Calculated properties

Formula	System	Functional	Remark	Result
gaseous Ru(EtCp)	name: (ethylcyclopentadienyl)ruthenium	binary-encounter-Bethe (BEB) theory on G0W0 levels//ωB97X-D3(BJ)	not checked against measurements	total electron-impact ionization cross section at 50 eV 27.0 Å²; total electron-impact ionization cross section at 70 eV 27.9 Å²; total electron-impact ionization cross section at 100 eV 26.7 Å²; total electron-impact ionization cross section at 200 eV 20.9 Å²; total electron-impact ionization cross section at 500 eV 12.1 Å²; total electron-impact ionization cross section at 1000 eV 7.33 Å²
dissociation of adsorbed cyclo[CCHCHCHCH] into cyclo[CCCHCHCH]* and H* on Rh(100)	-	r2SCAN+rVV10//rev-vdW-DF2	the same calculation in rev-vdW-DF2 missed its lab check	activation barrier from the adsorbed reactant 0.58 eV
interstitial H in a non-crystalline In-Ga-Zn mixed oxide (In:Ga:Zn = 10:1:1 by moles of metal)	177-atom sample no. 1	HISS + transition-state theory with r2SCAN prefactors	a learned potential made the glass; the activation energy is too high, to judge by measurements	log10 of the defect's diffusivity in cm²/s (charge +1, at 100 °C) -23.6; log10 of the defect's diffusivity in cm²/s (charge +1, at 200 °C) -18.9; log10 of the defect's diffusivity in cm²/s (charge +1, at 300 °C) -15.8; log10 of the defect's diffusivity in cm²/s (charge +1, at 400 °C) -13.6
interstitial H in a non-crystalline In-Ga-Sn mixed oxide (In:Ga:Sn = 4:1:1 by moles of metal)	155-atom sample no. 5	HSE06 (relaxed in HSE06) + transition-state theory with r2SCAN prefactors	a learned potential made the glass; the activation energy is too high, to judge by measurements on In-Ga-Zn oxides	log10 of the defect's diffusivity in cm²/s (charge +1, at 100 °C) -20.3; log10 of the defect's diffusivity in cm²/s (charge +1, at 200 °C) -16.3; log10 of the defect's diffusivity in cm²/s (charge +1, at 300 °C) -13.6; log10 of the defect's diffusivity in cm²/s (charge +1, at 400 °C) -11.7
bare Ta(110) surface	surface Ta atom (bonded to H and 10 Ta; level with the adsorbate-free surface's top heavy atom; one of 2 alike) beside reacted GaEt3 (split into C2H5Ga (on Ta), C2H5 (on Ta), C2H4 (on Ta) and H (on Ta)), coverage 0.81 per nm²	r2SCAN ΔSCF on r2SCAN+rVV10 geometries	its lab check passed, but had no case like this; other products may be lower	core-level Ta 4f7/2 binding energy (from the Fermi level, calibrated to one measured line) 22.01 eV; core-level Ta 4f7/2 binding-energy shift (relative to the substrate's own line) 0.45 eV; initial-state part of the Ta 4f7/2 shift (relative to the substrate's own line) 0.55 eV; final-state (screening) part of the Ta 4f7/2 shift (relative to the substrate's own line) -0.10 eV
(2×1)-reconstructed Si(100) surface with each dimer atom capped by one H	C atom (in C5H12CuNO; bonded to H, O and 2 C) of the adsorbed product of the step Si-H* + Cu(dmap)2 → Si-Cu(dmap)* + Hdmap (dmap = 1-dimethylamino-2-propoxo), coverage 0.85 per nm²	r2SCAN ΔSCF on r2SCAN+rVV10 geometries	its lab check passed, but had no case like this; the product may have lower forms	core-level C 1s binding energy (from the vacuum level of the adsorbate-free surface, calibrated to one measured line) 290.39 eV
Ge(100)-(2×1), with one H on each dimer atom	O atom (in HO3Ru; bonded to H and Ru, and to Ge of the surface) of reacted RuO4 (split into GeHO3Ru (with GeH from the slab, on Ge) and O (on Ge)), coverage 0.78 per nm²	r2SCAN on r2SCAN+rVV10 geometries	other products may be lower	Bader charge of O (ground state) -1.12 e
isolated Pd adatom at the B-type step (triangular microfacet) on Al(111)	-	GGA-PBEsol	the same calculation in r2SCAN+rVV10 missed its lab check on barriers; the adatom is metastable, as it's lower once it enters or rearranges the surface	hopping barrier on the upper terrace 0.078 eV; hopping barrier along the step's foot 0.595 eV; barrier for descending the step by a hop, from its upper edge 0.586 eV; Ehrlich-Schwoebel barrier by a hop (descent saddle less terrace saddle) 0.497 eV; barrier for descending the step by exchange, from its upper edge 0.030 eV; Ehrlich-Schwoebel barrier by exchange (descent saddle less terrace saddle) -0.058 eV